In2WO6 [No. 162] was studied in LDA, where its formation energy equals -2.12 eV per atom.